Formula & Symmetry & Case & Method & Result \\
\hline
Hf$_3$Zr$_6$N & #36 & (100) slab, slab: large & the study of adsorption in BEEF-vdW (on RPBE's structures) & spread of the adsorption energy of F over BEEF-vdW's ensemble 0.25 eV \\
O'3-NaNiO2 & C2/m & neutral O vacancy & r²SCAN+U & change of the net moment by a vacancy 2 μB \\
MnIrO$_4$ & #109 & - & r²SCAN & shear modulus 112 GPa; Young's modulus 295 GPa \\
Fe2TiO5 & Cmcm & - & r²SCAN+U (on a learned potential's structures, which DFT didn't relax again where its forces were small, with any size correction from that potential's own relaxations) & migration barrier for interstitial H along the easiest path 0.513 eV \\
MgSc2Zr4O12 & P-1 & - & HSE06 & calculated least direct gap 5.60 eV \\
Ba$_3$Ge$_2$N$_2$ & #11 & - & r²SCAN & formation energy -0.76 eV/atom \\
zincblende magnesium sulfide & - & (110) slab & r²SCAN & ionization energy 6.60 eV \\
strontium hexafluorozirconate & #67 & (111) slab & r²SCAN & surface energy 0.56 J/m2 \\